Computed values

When KNbO3 (potassium niobate) (Pm-3m, No. 221) (+0.5% [001] uniaxial strain) is calculated with HISS, the theoretical smallest direct gap is 4.291 eV and the median energy of the optical transitions is 7.525 eV.
When CsMg2Cu2As3 (Pmmm) (at 1 GPa) is calculated with DFT-r2SCAN, the volume is 23 Å³ per atom.
When Al4NiCo5Ti2 (I4/mmm, No. 139) (+1.5% [001] uniaxial strain) is calculated with AM05, the density of states within about 0.4 eV of the Fermi level is 0.708 states/eV per atom.
When C15 Co2Y is calculated with DFT-r2SCAN (remark: without LO-TO splitting), the top optical phonon is 245 cm⁻¹.
We ran DFT-PBEsol on Mg3Co4Ge (P4/mmm, No. 123) (pressure: 10 GPa) (remark: doubtful) and found that its density of states within about 0.2 eV of the Fermi level is 0.889 states/eV per atom and its largest spin moment on one atom is 0.420 μB.
When Zn4CdMgTe6 (P3m1, No. 156) is calculated with DFT-r2SCAN, the mean electron mass is 0.13 electron masses.
When Ta2Na2Se3S (P3m1, No. 156) ((0001) in-plane biaxial strain of +2%, no out-of-plane cell relaxation) is calculated with SevenNet-l3i5 (machine-learned potential), the energy relative to the unstrained cell is 9.141 meV/atom and the mean in-plane stress, positive in tension is 3.526 GPa.
When Ga7Pt2Sc (I4/mmm, No. 139) is calculated with AM05 (remark: doubtful: it includes the strain energy of another functional's geometry), the energy of formation is -0.6 eV per atom.
We ran DFT-r2SCAN on PdFe2Te4 (C2/m) (spins up-down-up-down) and found that its net moment is 0.0 μB per atom.
We ran HSE06+D3 on GaHgBr4 (P-1, No. 2) (biaxially strained by +4.5% in the (001) plane) and found that its longest distance from Br to its first shell of neighbours is 2.610 Å and its strain normal to the (001) plane is -2.646 %.
We ran DFT-r2SCAN on Sn3CuCo (P63mc, No. 186) and found that its lattice constant a is 4.198 Å, its lattice constant c is 12.65 Å, its density is 8.228 g/cm³ and its mean distance to the nearest neighbour is 2.593 Å.
When Al2CoPt2 (I4/mmm, No. 139) is calculated with DFT-HSE06, the theoretical band gap is 0.0 eV.